Computed values

At the r²SCAN+rVV10 level, Lu- and Nb-codoped o-ZrO2 (Pca2₁), Lu at 6.25% and Nb at 6.25% of the cation sublattice (fully relaxed, one Zr28Lu2Nb2O64 SQS, uniform shift-across (SA) switching path through Pbcm, O passing through the cation planes) shows a transition-state cell volume normalised by the number of cation sites of 33.07 Å3 and a calculated band gap (at the transition state) of 3.70 eV. According to RPBE ΔSCF on r²SCAN+rVV10 geometries, a C atom (bonded to H, O and 2 C) of gaseous 1-dimethylamino-2-propanol (Hdmap) (isolated molecule) has an EB(C 1s) (E_vac = 0, calibrated to one experimental line) of 291.78 eV and a ΔEB(C 1s) relative to C bound to 4 H in CH4(g) of 0.94 eV. According to r²SCAN with HSE06 band edges, a Ru substitutional on Ga in cubic AsGa (each chemical potential set to the energy per atom of the pure element) (remark: not checked against measurements) has a formation energy with the Fermi level at midgap of 2.24 eV and a defect charge state q (EF at midgap) of 0.00 e. At the r²SCAN with a full core hole level, an O atom (of a hydroxyl; neighbours In at 2.19 Å (which has 6 O), In at 2.20 Å (6 O); H at 0.983 Å; 0.98 Å from the defect) at interstitial H (charge +1; as a hydroxyl; nearest metals In at 2.4 Å, In at 2.8 Å, In at 2.8 Å, In at 2.9 Å and Ga at 3.0 Å) in amorphous In-Ga-Zn oxide (In:Ga:Zn = 4:1:1) (remark: such values missed their lab check; a learned potential made the glass) shows an O K-edge absorption onset shift relative to the same atom without the defect of 1.90 eV and an O K-edge XANES centroid shift (same atom, with defect minus without) of 0.87 eV.